{"compound": "Ti3SiC2", "space_group": "P63/mmc", "system": "(10-10) surface", "method": "r2SCAN", "surface energy [J/m²]": 2.07}
{"compound": "AlCuLi(11-20) slab", "space_group": "P-3m1, No. 164", "method": "r2SCAN", "surface energy [J/m²]": 1.09}
{"compound": "In2La5K2Te6(0001) slab", "space_group": "R-3m, No. 166", "method": "r²SCAN+rVV10", "surface energy [J/m²]": 0.49}
{"compound": "GaIn4SbAs4(100) slab", "space_group": "I-4, No. 82", "method": "r2SCAN", "surface energy [J/m²]": 0.68}
{"compound": "Al10Ga4Ca2Sr10O32Te(310) slab", "space_group": "I-4, No. 82", "method": "r2SCAN", "surface energy [J/m²]": 1.05}
{"compound": "HfBa3O5(100) slab", "space_group": "Amm2, No. 38", "method": "r2SCAN", "surface energy [J/m²]": 0.53}
{"compound": "Tc2Ti15Pb2Ca13O48(20-1) slab", "space_group": "P1, No. 1", "method": "r2SCAN", "surface energy [J/m²]": 1.09}
{"compound": "Co4YB(11-20) slab", "space_group": "P6/mmm, No. 191", "method": "r2SCAN", "surface energy [J/m²]": 2.21}
{"compound": "SnPt2Sc2Sb(103) slab", "space_group": "P-4m2, No. 115", "method": "r2SCAN", "surface energy [J/m²]": 1.51}
{"compound": "double perovskite MgPb2TeO6(2-1-13) slab", "space_group": "R-3, No. 148", "method": "r²SCAN+rVV10", "surface energy [J/m²]": 1.19}
{"compound": "La4K4Cs8H3F21(112) slab", "space_group": "P-1, No. 2", "method": "r2SCAN", "surface energy [J/m²]": 0.27}
{"compound": "Rb2GeCl4(201) slab", "space_group": "P21212, No. 18", "method": "r²SCAN+rVV10", "surface energy [J/m²]": 0.23}